{"formula": "triclinic ordered BiTe0.5S1.5", "sg": "P1", "xc": "TASK", "hole mass (harmonic mean over directions) [m_e]": 0.365}
{"formula": "orthorhombic Ca4MgTe2S3", "sg": "Imm2", "xc": "PBEsol", "formation energy [eV/atom]": -1.8}
{"formula": "La2AgAl7", "sg": "P-4m2", "xc": "OFR2", "volume [Å³/atom]": 21}
{"formula": "trigonal MgCd2S2Te", "sg": "P3m1", "case": "external pressure of 1.5 GPa", "xc": "GW (G₀W₀@PBE)", "calculated band gap [eV]": 0.8}
{"formula": "CsCl-type PdAl", "case": "+2.4% biaxial strain parallel to (001)", "xc": "HSE06", "remark": "doubtful: the k-mesh, or the interpolation on it, may be too coarse", "volume [Å³/atom]": 15}
{"formula": "orthorhombic Hg2Al", "sg": "Cmmm", "xc": "r2SCAN", "density [g/cm³]": 10.59, "mean distance to the nearest neighbour [Å]": 2.871, "lattice constant a [Å]": 5.317, "lattice constant b [Å]": 12.57, "lattice constant c [Å]": 4.019, "mean distance from the Hg site to its 12 nearest neighbours [Å]": 3.217}
{"formula": "orthorhombic Bi2OS2", "sg": "Ibam", "xc": "r2SCAN", "longest distance from Bi to its first shell of neighbours [Å]": 2.343}
{"formula": "trigonal Ag2In3", "sg": "P-3m1", "xc": "MACE-MPA-0 (machine-learned potential)", "remark": "without LO-TO splitting", "highest zone-center phonon [cm-1]": 129}
{"formula": "tetragonal AgCu5", "sg": "P4/mmm", "case": "external pressure of 5 GPa", "xc": "EAM (force field)", "remark": "without LO-TO splitting", "highest zone-center phonon [cm-1]": 272}
{"formula": "tetragonal ordered Ge0.75Si0.25", "sg": "P-4m2", "case": "external pressure of 4 GPa", "xc": "HSE06", "calculated band gap [eV]": 1.0}
{"formula": "tetragonal CaPdAlSi2", "sg": "I-4m2", "case": "+1.2% biaxial strain parallel to (100)", "xc": "MS0", "volume [Å³/atom]": 18}
{"formula": "tetragonal NaTaAs2", "sg": "I-42d", "xc": "PBEsol", "calculated smallest direct gap [eV]": 0.979}
{"formula": "beta-Ga2O3", "sg": "C2/m", "measured": "formation enthalpy = -1089.1 kJ/mol (β, monoclinic)", "xc": "r2SCAN", "formation energy [eV/atom]": -2.1}
{"formula": "cubic Ca3AlO", "sg": "Pm-3m", "xc": "HSE03", "remark": "without LO-TO splitting", "highest zone-center phonon [cm-1]": 281}
{"formula": "MoCo3", "sg": "Pmmn", "xc": "PBEsol", "density of states within about 0.2 eV of the Fermi level [states/eV per atom]": 0.908, "spin polarisation near the Fermi level [%]": -9.11, "largest spin moment on one atom [μB]": 0.684}
{"formula": "orthorhombic Nb2VAu", "sg": "Ama2", "xc": "HSE06", "remark": "doubtful: it includes the strain energy of another functional's geometry", "formation energy [eV/atom]": -0.2}